Relaxed structures from a DFT study of Na on Cd's site at the Te core of the Frank partial of interstitial type in CdTe (F-43m)

They can include metastable forms and reference structures, such as a clean host or a free molecule. Learned potentials proposed many of the starting structures, and made any amorphous part.

The defect in the dipole's cell (Cd311NaTe312, net moment 1 μB), relaxed in r2SCAN:
624
Lattice="24.1519 -24.6526 0.0031 23.9229 24.6526 -0.1369 0 0 18.5481" pbc="T T T"
Cd 41.643 2.273 -0.093
Te 33.535 3.332 -0.066
Cd 28.013 4.232 -0.052
Cd 35.839 5.06 -0.056
Te 19.824 7.098 -0.07
Te 28.027 7.088 -0.082
Cd 22.535 7.981 -0.075
Cd 30.696 8.11 -0.107
Te 22.661 10.841 -0.089
Te 30.752 10.981 -0.119
Cd 25.349 11.776 -0.102
Cd 17.401 12.178 -0.074
Te 27.919 -15.617 -0.025
Cd 30.611 -14.759 -0.02
Te 14.679 -12.542 0.008
Te 30.621 -11.938 -0.022
Te 22.632 -11.843 -0.027
Cd 17.247 -11.272 -0.011
Cd 33.39 -11.334 -0.02
Cd 25.299 -10.856 -0.029
Te 33.35 -8.475 -0.024
Te 17.358 -8.431 -0.01
Cd 12.052 -8.169 0.021
Te 25.34 -8.017 -0.03
Cd 36.127 -7.942 -0.014
Cd 19.935 -7.182 -0.025
Cd 28.039 -7.106 -0.028
Te 12.228 -5.347 0.047
Cd 6.773 -5.105 0.01
Te 36.081 -5.052 0.023
Te 19.968 -4.328 -0.024
Te 28.106 -4.256 -0.026
Cd 30.84 -3.42 -0.019
Cd 22.634 -3.312 -0.026
Te 6.728 -2.286 -0.005
Te 22.614 -0.46 -0.034
Te 30.865 -0.533 0.008
Cd 17.085 0.319 0.029
Cd 33.574 0.382 -0.034
Cd 25.326 0.457 -0.022
Te 25.302 3.308 -0.048
Cd 19.714 4.188 0.016
Te 9.001 5.278 -0.032
Cd 14.673 8.843 -0.028
Te 14.608 11.71 -0.018
Te 11.826 8.6 0.052
Te 17.07 3.208 0.152
Cd 11.775 5.834 0.282
Cd 37.743 1.974 1.074
Cd 40.541 -1.404 2.011
Te 8.073 1.562 2.009
Te 43.15 -2.367 2.117
Cd 13.678 -1.042 2.084
Cd 45.492 2.382 2.135
Cd 24.142 23.216 2.148
Te 40.245 -5.816 2.195
Cd 43.002 -5.178 2.174
Te 16.01 -4.708 2.237
Cd 8.074 -1.236 2.223
Te 40.338 1.378 2.217
Cd 5.375 2.393 2.182
Te 12.836 4.147 2.233
Cd 32.116 4.293 2.247
Cd 15.653 4.529 2.249
Te 37.382 4.492 2.238
Cd 39.943 5.752 2.153
Te 23.941 7.069 2.245
Te 32.089 7.189 2.211
Cd 26.638 8.01 2.235
Cd 18.552 8.182 2.245
Cd 34.544 8.683 2.159
Te 26.717 10.861 2.216
Te 18.623 11.055 2.246
Te 34.678 11.524 2.183
Cd 21.351 11.837 2.228
Cd 29.38 11.889 2.2
Te 21.407 14.681 2.206
Te 29.454 14.742 2.187
Cd 24.097 15.584 2.195
Cd 16.083 16.012 2.224
Cd 32.04 15.957 2.183
Te 24.111 18.42 2.171
Cd 26.764 19.405 2.175
Te 24.199 -23.268 2.273
Te 21.38 -19.46 2.295
Te 29.174 -19.45 2.282
Cd 24.008 -18.434 2.289
Te 16 -16.088 2.312
Te 31.899 -15.735 2.299
Te 23.955 -15.611 2.291
Cd 18.6 -14.92 2.298
Cd 26.613 -14.637 2.287
Te 34.665 -12.326 2.332
Te 18.65 -12.09 2.302
Cd 13.281 -11.764 2.329
Te 26.629 -11.807 2.291
Cd 21.262 -10.945 2.291
Cd 29.328 -10.925 2.292
Te 37.417 -9.02 2.305
Te 21.313 -8.101 2.29
Te 29.365 -8.087 2.292
Cd 15.943 -7.557 2.279
Cd 32.114 -7.345 2.291
Cd 23.978 -7.09 2.29
Te 8.229 -5.866 2.303
Te 32.153 -4.471 2.299
Te 24.032 -4.242 2.284
Cd 18.577 -3.446 2.314
Cd 26.732 -3.316 2.293
Te 2.852 -2.41 2.313
Te 34.927 -0.842 2.336
Te 18.534 -0.581 2.331
Te 26.753 -0.463 2.291
Cd 29.47 0.443 2.323
Cd 21.209 0.452 2.293
Te 21.197 3.31 2.315
Te 29.43 3.305 2.269
Cd 23.911 4.215 2.288
Cd 7.665 6.108 2.302
Te 15.8 7.493 2.263
Cd 13.32 12.763 2.304
Te 13.424 -8.93 2.358
Cd 10.808 -4.599 2.359
Cd 34.933 -3.802 2.356
Cd 10.513 9.497 2.394
Te 10.88 -1.763 2.471
Cd 37.115 -0.033 4.02
Te 39.09 -2.074 4.339
Cd 44.413 -1.434 4.447
Cd 11.775 5.492 4.45
Cd 25.505 -22.25 4.548
Cd 38.909 -4.869 4.514
Te 4 1.436 4.483
Te 44.272 1.374 4.461
Cd 8.979 2.368 4.536
Te 41.373 5.062 4.481
Te 35.954 7.91 4.476
Cd 30.699 8.113 4.53
Cd 38.486 9.267 4.495
Te 22.666 10.847 4.547
Te 30.752 10.983 4.519
Cd 25.355 11.784 4.534
Cd 33.285 12.324 4.505
Te 25.425 14.63 4.512
Te 17.364 14.98 4.544
Cd 28.086 15.633 4.505
Cd 20.112 15.674 4.523
Te 20.134 18.499 4.493
Te 28.113 18.475 4.484
Cd 22.817 19.393 4.491
Te 22.881 22.226 4.464
Te 25.286 -19.426 4.603
Cd 20.069 -18.538 4.618
Cd 27.922 -18.443 4.602
Te 19.997 -15.73 4.618
Te 27.907 -15.622 4.604
Cd 30.59 -14.751 4.597
Cd 22.629 -14.671 4.61
Te 14.69 -12.551 4.636
Te 30.613 -11.931 4.614
Te 22.631 -11.842 4.611
Cd 17.246 -11.252 4.611
Cd 33.373 -11.295 4.644
Cd 25.297 -10.857 4.61
Te 9.5 -9.49 4.646
Te 17.341 -8.41 4.597
Te 33.347 -8.448 4.622
Te 25.342 -8.018 4.609
Cd 36.129 -7.937 4.628
Cd 19.937 -7.211 4.616
Cd 28.041 -7.106 4.612
Cd 6.803 -5.076 4.599
Te 19.992 -4.358 4.611
Te 28.108 -4.256 4.612
Cd 14.697 -3.944 4.624
Cd 30.842 -3.421 4.617
Cd 22.653 -3.323 4.605
Te 6.841 -2.246 4.565
Cd 4.16 -1.383 4.604
Te 22.643 -0.472 4.601
Te 30.868 -0.533 4.645
Cd 17.123 0.408 4.62
Cd 33.577 0.384 4.603
Cd 25.35 0.453 4.611
Cd 41.625 2.272 4.568
Te 16.963 3.35 4.607
Te 25.324 3.304 4.604
Te 33.537 3.334 4.568
Cd 19.714 4.231 4.594
Cd 28.031 4.236 4.591
Cd 35.839 5.067 4.579
Te 8.963 5.174 4.61
Te 19.84 7.121 4.577
Te 28.03 7.091 4.553
Cd 22.563 7.989 4.567
Te 11.823 8.338 4.639
Cd 14.641 8.723 4.567
Te 14.582 11.603 4.602
Cd 17.365 12.138 4.561
Cd 12.028 -8.124 4.675
Te 12.14 -5.293 4.747
Te 36.084 -5.047 4.662
Te 14.592 -1.089 4.675
Te 11.723 1.779 4.949
Cd 11.582 -1.081 5.093
Cd 37.722 1.984 5.677
Cd 40.531 -1.404 6.656
Te 40.235 -5.824 6.831
Cd 42.991 -5.184 6.813
Te 43.137 -2.372 6.763
Te 7.679 1.4 6.803
Cd 45.554 2.371 6.76
Cd 39.936 5.758 6.793
Te 32.089 7.188 6.849
Cd 34.545 8.677 6.799
Te 34.68 11.518 6.82
Cd 29.377 11.886 6.837
Te 21.408 14.679 6.84
Te 29.445 14.739 6.826
Cd 24.099 15.584 6.829
Cd 32.023 15.967 6.822
Te 24.127 18.42 6.804
Cd 26.784 19.408 6.8
Cd 24.168 23.229 6.764
Te 24.273 -23.251 6.89
Te 21.384 -19.471 6.931
Te 29.197 -19.402 6.926
Cd 24.005 -18.437 6.918
Te 31.892 -15.701 6.922
Te 23.958 -15.613 6.928
Cd 18.592 -14.91 6.932
Cd 26.617 -14.643 6.927
Te 34.676 -12.382 6.934
Te 18.639 -12.08 6.933
Te 26.625 -11.813 6.93
Cd 21.26 -10.955 6.933
Cd 29.322 -10.928 6.932
Te 37.413 -9.05 6.933
Te 21.316 -8.112 6.931
Te 29.364 -8.088 6.932
Cd 15.974 -7.615 6.942
Cd 32.109 -7.332 6.94
Cd 23.979 -7.093 6.928
Te 8.167 -5.856 6.95
Te 16.095 -4.768 6.926
Te 32.155 -4.461 6.94
Te 24.034 -4.246 6.927
Cd 18.614 -3.402 6.915
Cd 26.733 -3.318 6.932
Te 2.882 -2.403 6.907
Te 18.557 -0.53 6.916
Te 26.758 -0.466 6.934
Cd 21.239 0.463 6.912
Te 40.303 1.376 6.864
Cd 5.074 2.44 6.879
Te 21.157 3.323 6.914
Te 29.441 3.303 6.909
Cd 23.885 4.217 6.909
Cd 32.125 4.293 6.885
Te 37.378 4.491 6.873
Cd 7.707 6.158 6.915
Te 23.946 7.07 6.889
Te 15.792 7.494 6.919
Cd 26.646 8.009 6.873
Cd 18.569 8.189 6.902
Cd 10.528 9.421 6.93
Te 26.715 10.86 6.853
Te 18.62 11.055 6.885
Cd 21.353 11.835 6.865
Cd 13.327 12.728 6.924
Cd 16.074 16.004 6.86
Te 15.994 -16.083 6.953
Cd 13.287 -11.78 6.953
Te 13.437 -8.948 6.971
Cd 34.936 -3.791 6.993
Cd 8.085 -1.413 6.95
Te 34.937 -0.831 6.974
Cd 29.474 0.44 6.961
Cd 15.901 4.534 6.974
Cd 10.699 -4.524 7.078
Te 12.971 4.742 7.116
Te 10.756 -1.759 7.599
Te 12.012 2.159 7.661
Cd 37.116 -0.023 8.672
Te 14.545 -0.924 8.814
Cd 9.215 2.535 8.813
Te 39.082 -2.079 8.982
Cd 44.433 -1.435 9.076
Te 44.289 1.374 9.073
Te 41.378 5.061 9.113
Te 35.955 7.906 9.116
Cd 38.481 9.275 9.138
Cd 33.285 12.325 9.137
Cd 28.074 15.622 9.145
Te 20.146 18.51 9.126
Te 28.083 18.461 9.132
Cd 22.83 19.401 9.119
Te 22.906 22.234 9.084
Cd 25.454 -22.237 9.249
Te 25.278 -19.416 9.241
Cd 20.072 -18.534 9.249
Cd 27.915 -18.435 9.242
Te 19.994 -15.726 9.249
Te 27.913 -15.616 9.248
Cd 22.629 -14.675 9.247
Te 30.615 -11.935 9.25
Cd 33.383 -11.332 9.249
Cd 25.297 -10.857 9.249
Te 33.348 -8.474 9.247
Te 25.34 -8.018 9.249
Cd 19.941 -7.198 9.246
Cd 38.905 -4.874 9.153
Te 19.984 -4.345 9.237
Cd 14.675 -3.764 9.157
Cd 22.648 -3.323 9.245
Te 22.636 -0.47 9.234
Cd 17.066 0.307 9.238
Cd 33.578 0.384 9.242
Cd 25.345 0.453 9.249
Te 3.933 1.423 9.232
Cd 41.642 2.272 9.182
Te 25.32 3.305 9.22
Te 33.537 3.333 9.21
Cd 19.735 4.231 9.246
Cd 28.028 4.235 9.221
Cd 35.841 5.061 9.22
Te 9.048 5.274 9.223
Te 19.842 7.121 9.228
Te 28.029 7.09 9.194
Cd 22.563 7.99 9.209
Cd 30.699 8.112 9.168
Te 22.661 10.847 9.188
Te 30.753 10.982 9.155
Te 14.618 11.642 9.237
Cd 25.351 11.779 9.172
Cd 17.399 12.165 9.211
Te 25.414 14.624 9.151
Te 17.38 15.003 9.18
Cd 20.129 15.687 9.16
Cd 30.602 -14.754 9.254
Te 14.679 -12.542 9.28
Te 22.631 -11.846 9.252
Cd 17.248 -11.275 9.262
Te 9.504 -9.491 9.271
Te 17.359 -8.434 9.262
Cd 12.051 -8.165 9.295
Cd 36.125 -7.942 9.25
Cd 28.038 -7.105 9.25
Te 12.223 -5.341 9.322
Cd 6.773 -5.106 9.285
Te 36.08 -5.052 9.294
Te 28.108 -4.255 9.252
Cd 30.841 -3.418 9.258
Te 6.727 -2.286 9.274
Cd 4.069 -1.396 9.259
Te 30.868 -0.531 9.286
Te 17.013 3.306 9.27
Te 11.841 8.571 9.308
Cd 14.688 8.758 9.271
Cd 11.822 5.811 9.6
Cd 37.742 1.974 10.348
Cd 40.54 -1.404 11.284
Te 8.082 1.559 11.292
Cd 43.002 -5.178 11.447
Te 43.149 -2.367 11.391
Cd 13.682 -1.049 11.362
Cd 45.492 2.382 11.407
Cd 39.942 5.752 11.428
Cd 34.544 8.682 11.433
Te 24.111 18.42 11.445
Cd 26.764 19.405 11.449
Cd 24.141 23.215 11.421
Te 24.199 -23.268 11.545
Te 29.186 -19.449 11.544
Te 40.245 -5.816 11.468
Te 16.011 -4.71 11.506
Cd 8.082 -1.24 11.5
Te 18.54 -0.585 11.524
Cd 21.215 0.452 11.546
Te 40.338 1.379 11.492
Cd 5.382 2.393 11.456
Te 21.2 3.309 11.533
Te 29.43 3.305 11.547
Cd 23.914 4.216 11.54
Cd 32.116 4.293 11.523
Te 37.382 4.492 11.514
Cd 7.68 6.105 11.549
Te 23.942 7.07 11.532
Te 32.089 7.189 11.486
Cd 26.64 8.011 11.513
Te 26.718 10.861 11.489
Te 18.624 11.056 11.531
Te 34.678 11.524 11.457
Cd 21.352 11.838 11.511
Cd 29.38 11.889 11.474
Cd 13.321 12.764 11.537
Te 21.407 14.681 11.481
Te 29.454 14.742 11.46
Cd 24.097 15.584 11.471
Cd 16.083 16.013 11.499
Cd 32.04 15.958 11.458
Te 21.38 -19.46 11.569
Cd 24.008 -18.434 11.564
Te 15.999 -16.088 11.587
Te 31.903 -15.738 11.559
Te 23.955 -15.611 11.567
Cd 18.599 -14.92 11.574
Cd 26.612 -14.636 11.564
Te 34.667 -12.329 11.588
Te 18.649 -12.09 11.577
Cd 13.282 -11.765 11.602
Te 26.629 -11.807 11.568
Cd 21.262 -10.944 11.57
Cd 29.328 -10.925 11.569
Te 37.417 -9.02 11.564
Te 13.424 -8.931 11.629
Te 21.313 -8.101 11.569
Te 29.365 -8.087 11.568
Cd 15.943 -7.559 11.55
Cd 32.114 -7.345 11.564
Cd 23.978 -7.089 11.569
Te 8.23 -5.866 11.578
Cd 10.808 -4.597 11.64
Te 32.153 -4.471 11.575
Te 24.033 -4.242 11.565
Cd 34.932 -3.802 11.629
Cd 18.579 -3.451 11.556
Cd 26.732 -3.315 11.571
Te 2.852 -2.41 11.588
Te 34.925 -0.842 11.613
Te 26.754 -0.463 11.572
Cd 29.47 0.444 11.6
Te 12.847 4.142 11.552
Cd 15.663 4.527 11.553
Te 15.803 7.493 11.576
Cd 18.554 8.184 11.559
Cd 10.519 9.494 11.654
Te 10.885 -1.762 11.761
Cd 37.113 -0.033 13.295
Te 39.09 -2.072 13.613
Cd 44.413 -1.432 13.72
Te 44.272 1.375 13.734
Te 17.04 3.252 13.725
Te 35.953 7.909 13.75
Te 22.882 22.229 13.739
Cd 25.505 -22.248 13.819
Cd 38.909 -4.867 13.787
Te 6.843 -2.246 13.839
Cd 17.165 0.398 13.833
Te 4 1.438 13.753
Cd 41.625 2.273 13.842
Cd 8.994 2.371 13.821
Te 33.534 3.333 13.845
Cd 19.709 4.193 13.825
Te 41.375 5.063 13.756
Cd 11.763 5.497 13.787
Te 28.028 7.088 13.83
Cd 30.697 8.11 13.805
Cd 38.485 9.267 13.769
Te 22.668 10.843 13.824
Te 30.751 10.981 13.793
Cd 25.355 11.782 13.808
Cd 17.369 12.153 13.846
Cd 33.284 12.321 13.779
Te 25.427 14.629 13.786
Te 17.371 14.996 13.818
Cd 28.087 15.633 13.778
Cd 20.119 15.682 13.798
Te 20.138 18.507 13.766
Te 28.114 18.475 13.757
Cd 22.821 19.397 13.766
Te 25.293 -19.425 13.873
Cd 20.071 -18.536 13.893
Cd 27.932 -18.444 13.867
Te 19.998 -15.728 13.894
Te 27.914 -15.623 13.874
Cd 30.6 -14.758 13.865
Cd 22.63 -14.668 13.887
Te 14.69 -12.551 13.91
Te 30.62 -11.936 13.884
Te 22.631 -11.839 13.89
Cd 17.246 -11.25 13.885
Cd 33.381 -11.299 13.91
Cd 25.298 -10.855 13.888
Te 9.5 -9.493 13.92
Te 33.35 -8.45 13.891
Te 17.34 -8.408 13.87
Cd 12.028 -8.131 13.949
Te 25.341 -8.016 13.888
Cd 36.13 -7.938 13.893
Cd 19.931 -7.195 13.888
Cd 28.041 -7.106 13.89
Cd 6.805 -5.076 13.874
Te 36.085 -5.047 13.933
Te 19.978 -4.342 13.876
Te 28.106 -4.255 13.891
Cd 14.697 -3.948 13.899
Cd 30.841 -3.423 13.893
Cd 22.641 -3.313 13.877
Cd 4.163 -1.38 13.876
Te 14.613 -1.098 13.941
Te 22.624 -0.462 13.872
Te 30.864 -0.535 13.923
Cd 33.573 0.383 13.88
Cd 25.334 0.457 13.884
Te 25.307 3.308 13.874
Cd 28.017 4.233 13.865
Cd 35.837 5.066 13.854
Te 8.947 5.177 13.87
Te 19.826 7.103 13.876
Cd 22.539 7.983 13.852
Te 11.816 8.356 13.899
Cd 14.63 8.81 13.868
Te 14.574 11.673 13.858
Te 12.143 -5.302 14.022
Te 11.731 1.776 14.251
Cd 11.612 -1.078 14.383
Cd 37.721 1.985 14.952
Cd 40.53 -1.403 15.929
Te 43.138 -2.367 16.037
Cd 45.555 2.373 16.033
Cd 24.17 23.233 16.037
Te 40.239 -5.815 16.105
Cd 42.995 -5.178 16.087
Te 7.671 1.401 16.076
Te 40.303 1.377 16.138
Te 37.378 4.492 16.147
Cd 39.936 5.759 16.067
Te 32.087 7.186 16.123
Cd 26.637 8.006 16.148
Cd 34.544 8.675 16.073
Te 26.714 10.857 16.128
Te 34.679 11.516 16.094
Cd 21.361 11.848 16.139
Cd 29.376 11.884 16.112
Te 21.418 14.69 16.114
Te 29.444 14.737 16.101
Cd 24.108 15.59 16.103
Cd 16.079 16.013 16.135
Cd 32.022 15.964 16.096
Te 24.132 18.426 16.078
Cd 26.788 19.412 16.074
Te 24.274 -23.248 16.163
Te 21.388 -19.469 16.204
Te 29.193 -19.4 16.197
Cd 24.011 -18.437 16.19
Te 15.994 -16.081 16.228
Te 31.898 -15.698 16.194
Te 23.963 -15.613 16.201
Cd 18.592 -14.907 16.206
Cd 26.625 -14.646 16.199
Te 34.675 -12.373 16.207
Te 18.638 -12.076 16.208
Cd 13.286 -11.784 16.227
Te 26.632 -11.815 16.203
Cd 21.256 -10.943 16.208
Cd 29.331 -10.934 16.205
Te 13.437 -8.953 16.246
Te 37.414 -9.025 16.208
Te 21.308 -8.099 16.206
Te 29.368 -8.093 16.206
Cd 15.972 -7.615 16.217
Cd 32.114 -7.337 16.213
Cd 23.973 -7.084 16.203
Te 8.167 -5.861 16.224
Te 16.096 -4.771 16.201
Te 32.156 -4.465 16.214
Te 24.02 -4.237 16.202
Cd 18.608 -3.383 16.19
Cd 26.722 -3.314 16.207
Te 2.884 -2.4 16.18
Cd 8.094 -1.407 16.222
Te 34.936 -0.834 16.249
Te 18.531 -0.524 16.193
Te 26.743 -0.462 16.209
Cd 29.461 0.44 16.235
Cd 21.206 0.472 16.186
Cd 5.07 2.444 16.151
Te 21.136 3.329 16.191
Te 29.43 3.302 16.183
Cd 23.858 4.21 16.184
Cd 32.116 4.29 16.16
Na 15.968 4.534 16.237
Cd 7.708 6.159 16.184
Te 23.94 7.065 16.163
Te 15.718 7.635 16.194
Cd 18.492 8.202 16.177
Cd 10.538 9.426 16.201
Te 18.634 11.074 16.159
Cd 13.321 12.756 16.199
Cd 34.937 -3.796 16.267
Cd 10.7 -4.531 16.351
Te 12.899 4.796 16.398
Te 10.758 -1.772 16.877
Te 11.986 2.206 16.96
Cd 37.115 -0.025 17.947
Te 14.569 -0.927 18.097
Cd 9.218 2.544 18.077
Te 39.082 -2.078 18.256
Te 44.29 1.375 18.348
Cd 38.906 -4.873 18.428
Cd 14.677 -3.761 18.429
Cd 44.435 -1.433 18.351
Te 41.38 5.062 18.386
Te 35.955 7.906 18.39
Cd 38.481 9.275 18.412
Cd 33.284 12.323 18.412
Te 25.415 14.622 18.426
Cd 28.074 15.621 18.419
Cd 20.136 15.694 18.433
Te 20.15 18.517 18.4
Te 28.084 18.46 18.406
Cd 22.834 19.406 18.393
Te 22.909 22.238 18.357
Cd 25.451 -22.236 18.523
Te 25.28 -19.415 18.516
Cd 20.075 -18.533 18.521
Cd 27.919 -18.436 18.517
Te 19.996 -15.725 18.522
Cd 22.631 -14.674 18.518
Te 9.503 -9.493 18.545
Cd 4.071 -1.394 18.533
Te 3.93 1.424 18.505
Te 17.387 15.017 18.454
